Calculated properties

crystal; space group; theory; calculated band gap [eV]
C1 Nb1 Ta1; Cm; LAK; 0.0